First-principles data

compound; case; method; remark; result
m-HfO2; defect pair of O-site C and Hf-site Mg, most stable configuration of each charge state; DD-r2SCAN; "the supercell may bias an open shell's anisotropy; not checked against measurements"; "minimum principal component of the elastic dipole tensor, charge state +1, Fermi level at the valence band maximum (positive for expansion) -7.9 eV; intermediate principal value of the elastic dipole tensor (positive = expansive) for charge state +1, Fermi level at the VBM -5.6 eV; maximum principal elastic dipole, charge +1, EF − E_VBM = 0 (positive for expansion) 7.5 eV"
hydrogen-passivated silicon (001) 2×1 surface at −1.5% strain parallel to the surface; "reaction Si2H6(g) + H* → SiH3* + SiH4(g) (exchange with a surface group; the molecule's Si atom gives one of its own H atoms to the leaving group, and takes the surface's) at a surface Si atom, 2.29 nm² slab cell"; transition-state theory on r2SCAN+rVV10; not checked against measurements; "decadic logarithm of the rate per available site in 1/s, from the gas phase over the barrier, at 1 Torr and 400 °C -9.4; decadic logarithm of the rate per available site in 1/s, from the gas phase over the barrier, at 1 Torr and 600 °C -6.7; decadic logarithm of the rate per available site in 1/s, from the gas phase over the barrier, at 1 Torr and 800 °C -4.9; decadic logarithm of the rate per available site in 1/s, from the gas phase over the barrier, at 1 Torr and 1000 °C -3.6; log10[k(400 °C)/s⁻¹], starting from the adsorbed state -0.9; log10[k(600 °C)/s⁻¹], starting from the adsorbed state 2.2"
TiN(001)/monoclinic HfO2(010)/TiN(001) capacitor with excess oxygen (7.5 atoms/nm²); "O atom (bonded to 2 Ti at 2.05 to 2.14 Å and 2 Hf at 2.17 to 2.18 Å; 2.1 Å into the monoclinic HfO2(010) from the electrode's outer plane) in a stack"; PBEsol ΔSCF on r2SCAN geometries; "atoms' shifts narrowly missed their lab check; one small model of the interface; the shift's zero is unsure by a few tenths of an eV"; "O 1s core-level shift with respect to the mean binding energy 3–5.5 Å from the metal in m-HfO2(010) -0.79 eV; O 1s ΔBE (initial-state part, ref. mean BE in m-HfO2(010) at 3–5.5 Å from the metal) -0.18 eV; final-state contribution to the O 1s core-level shift relative to the mean line 3 to 5.5 Å from the metal in monoclinic HfO2(010) -0.61 eV"
amorphous oxide with a metal composition of In:Ga:Zn = 4:1:1; "Ga atom (bonded to 4 O; 2.45 Å from the defect) at interstitial H (charge -1; as a hydroxyl; nearest metals Zn at 2.3 Å, Ga at 2.5 Å, In at 2.5 Å, Zn at 2.7 Å and Ga at 2.8 Å)"; DFT (r2SCAN); "such values missed their lab check; a learned potential made the glass; it may ionize in a larger cell; metals trap two of the electrons, and in HSE06 such forms are almost never as stable as charge +1; the sign means little, as η is near 1"; "NQCC C_Q for Ga-71 -14.1 MHz; electric field gradient asymmetry parameter 0.97"
β-Si3N4; Si-site Re; hybrid DFT (HSE06); -; "nearest-neighbour Re–N distance, charge state +2 1.83 Å; Re off-site displacement, q = +2 0.13 Å; nearest-neighbour Re–N distance, charge state +1 1.85 Å; Re off-site displacement, q = +1 0.23 Å; nearest-neighbour Re–N distance, charge state 0 1.89 Å; Re off-site displacement, q = 0 0.33 Å"
tetragonal (P42/nmc) ZrO2 with Sr on 6.25% of the cation sites and compensating vacancies on 3.12% of the O sites; clamped to the polar phase's (111) plane at -2% biaxial strain, in its own lowest orientation, one quasi-random Zr30Sr2O62 cell; DFT (LDA); not checked against measurements; theoretical band gap (counting any defect levels) 4.0 eV
the gas-phase reaction SnH2 → SnH + H; -; r2SCAN-D4//PBE0-D3(BJ); spin-orbit coupling is treated only roughly; bond dissociation enthalpy, ΔH_298 247.1 kJ mol⁻¹
step in which adsorbed MoO2Cl2 and adsorbed Si react to give adsorbed MoO2Cl and adsorbed SiCl on Mo(110); -; harmonic transition-state theory on r2SCAN+rVV10//rev-vdW-DF2; "the same calculation in rev-vdW-DF2 missed its lab check on barriers; only an estimate, as no saddle converged"; "log10 of the forward rate constant in s⁻¹ at 200 °C, per site at unit coverages -3.9; log10 of the forward rate constant in s⁻¹ at 300 °C, per site at unit coverages -1.0; log10 of the forward rate constant in s⁻¹ at 400 °C, per site at unit coverages 1.1; log10 of the site-normalized backward rate constant in s⁻¹ at unit coverages, 300 °C 2.7"